DFT results

melt-quenched amorphous Al$_{0.5}$Sc$_{0.5}$O$_{1.5}$ by r2SCAN+rVV10 (remark: a learned potential made the glass; this method failed its lab check; its conductivities tend to be low) → Allen-Feldman thermal conductivity (600 K) 1.60 W/(m K)
amorphous Si35Ba33Al32 oxynitride with 24% N by r2SCAN+rVV10 (remark: a learned potential made the glass; this method failed its lab check; its conductivities tend to be low) → Allen-Feldman thermal conductivity (600 K) 0.729 W/(m K)
melt-quenched amorphous Zr$_{0.77}$Al$_{0.23}$O$_x$N$_y$ (N/(N+O) = 0.28) by r2SCAN+rVV10 (remark: a learned potential made the glass; this method failed its lab check; its conductivities tend to be low) → Allen-Feldman thermal conductivity (600 K) 1.17 W/(m K)
amorphous As22Se49S29 by r2SCAN+rVV10 (remark: a learned potential made the glass; this method failed its lab check; its conductivities tend to be low) → Allen-Feldman thermal conductivity (100 K) 0.123 W/(m K), Allen-Feldman thermal conductivity (150 K) 0.129 W/(m K), Allen-Feldman thermal conductivity (200 K) 0.132 W/(m K), Allen-Feldman thermal conductivity (250 K) 0.133 W/(m K), Allen-Feldman thermal conductivity (400 K) 0.134 W/(m K), Allen-Feldman thermal conductivity (500 K) 0.135 W/(m K)